We ran transition-state theory on r2SCAN+rVV10 on the reaction OctSH → C8H17S* + H* (by S-H scission, opening one of the surface's Si-O bonds; OctSH = 1-octanethiol) on a-SiO2 (4.1 OH/nm²) (supercell area 2.90 nm², p_gas = 10 Pa) (remark: this method missed its lab check on sticking probabilities; a lower path may exist; one patch of a glass that a learned potential made; the product can fall back, so it assumes a further step that takes 1 s; the slab has a lower form; with estimated vibrations) and found that its log10 of the site-normalised net rate (s⁻¹) at 150 °C, parallel reactions not considered is -11.9, its log10 of the site-normalised net rate (s⁻¹) at 250 °C, parallel reactions not considered is -12.3, its log10 of the site-normalised net rate (s⁻¹) at 350 °C, parallel reactions not considered is -12.8 and its log10 of the site-normalised net rate (s⁻¹) at 450 °C, parallel reactions not considered is -13.1.